Computed values

Task: estimate the PBEsol+SOC result for a (0001) thin film of Ru2IrO6 (parent-cubic {111} orientation, with a thickness of about 8 Å).
Answer: work function 5.37 eV

Task: estimate the DFT-LDA result for a Bi-on-Sn substitution (Bi_Sn) in a sheet of TiNiSnS3 (substitution level 1/6) (remark: doubtful).
Answer: work function 4.57 eV

Q: What does r2SCAN meta-GGA give for a (100)-oriented surface of FePd2Ni6 (C2/m) (slab thickness = 10.2 Å)?
A: The work function is 4.51 eV.

Task: estimate the HISS result for the (100) surface of FePd3Cu (Cmcm) (5.8 Å film).
Answer: work function 4.71 eV

Q: What does HSE06 hybrid DFT give for a (110)-oriented surface of LuPo (Fm-3m) (slab thickness = 8.7 Å)?
A: The work function is 3.49 eV.

Q: What does HSE06 hybrid DFT give for a (100)-oriented surface of PtPb2 (I4/mcm) (slab thickness = 7.0 Å)?
A: The work function is 3.46 eV.

Task: estimate the v2-sregTM result for the (100) surface of TiNi5Cu2 (I4/mmm) (9.0 Å film).
Answer: work function 4.72 eV

Q: What does rVV10 give for an atomically thin sheet of NbS2 (P-6m2) (3-layer stack)?
A: The work function is 6.25 eV.